Calculations on La₂P₄O₁₃ (C222₁, orthorhombic) with DFT (r2SCAN) yield an E above hull of 20 meV atom⁻¹, an atomisation energy per atom of 5.96 eV/atom and a density of 3.44 g/cm^3.
With DFT (r2SCAN), we obtain for Sr2Ca2Pd3 (C2/m) a C46 of 0.0 GPa.
Calculations on Mg₃IrPd₂Ga₃ (P6̄2m, hexagonal) with DFT (r2SCAN) yield a n(Ga 4p) per atom summed over filled states of 2.6 and a band center ε_4p − EF of occupied Ga states of -3.41 eV.
With DFT (r2SCAN), we obtain for MnP₂S₆ (C2/c, monoclinic) a separation of the two highest valence bands in the VBM spin channel of 0.09 eV.
With DFT (r2SCAN), we obtain for CaGdCuS₃ (Cmcm, orthorhombic) a mean local plus induced spin moment per Gd atom of 7 μ_B.
Calculations on Cs₂K₂TeO₅ (P4₂/mnm, tetragonal) with hybrid DFT (HSE06) yield a computed min. direct gap of 3.98 eV, a computed fundamental gap including spin–orbit effects of 3.95 eV and a computed spin-orbit-corrected direct band-gap energy of 3.98 eV.
With r2SCAN shifted to the HSE06 gap, we obtain for EuI₃O₉ (P2₁/c, monoclinic) a computed energy difference ΔE (absorption onset minus band gap) of 0.03 eV, a direct optical absorption onset E_onset at 10 μm⁻¹ of 2.81 eV, a 589 nm absorption coefficient due to k-conserving transitions of 0.00 per μm and a η_max of an ideal 0.5 μm thick solar cell (direct transitions only) of 8.5 %.
Calculations on TiCoPtGa (F4̄3m, cubic) with DFT (r2SCAN) yield a n(Ga 4s) per atom summed over filled states of 1.2, a band center ε_4s − EF of occupied Ga states of -7.95 eV, a n(Ga 4p) per atom summed over filled states of 2.7 and a band center ε_4p − EF of occupied Ga states of -4.12 eV.